a shorted capacitor of polar (Pca21) Hf0.5Zr0.5O2 (111) between Ru(0001) electrodes, 6 cation planes thick, ordered alloy, hcp Ru strained to fit the film, abrupt single-domain model, polarization counted from cubic fluorite, with Hf in place of all the outermost cations at its top interface, polarized away from the top interface, at the interface that the polarization points toward; r2SCAN+rVV10 (remark: not checked against measurements); areal density of O(film)–Ru(electrode) contacts: 6.6 per nm²; shortest O(film)–Ru(electrode) distance: 2.04 angstrom; average contact length d_avg from oxygen in the film to ruthenium in the electrode: 2.09 angstrom; areal density of Zr(film)–Ru(electrode) contacts: 17.7 per nm²; shortest Zr(film)–Ru(electrode) distance: 2.95 angstrom; average contact length d_avg from zirconium in the film to ruthenium in the electrode: 3.40 angstrom